DFT results

With r²SCAN, we obtain for Fe3O4 [Cmcm, No. 63] a largest atomic moment of 3.69 μB, a magnetisation of 0.00 T, a size of the spin polarisation at Fermi level of 0.0 % and a lead of parallel spins over the best other order of -127 meV per magnetic atom. Experimentally, Fe3O4 (Fd-3m) has an ordered moment of 3.6 μB (single crystal, for Fe, 298 K, B (octahedral) site, possibly 1.2% Ti, room temperature uncertain). Experimentally, Fe3O4 (magnetite, Fd-3m) has a saturation magnetisation of 0.6 T (saturation).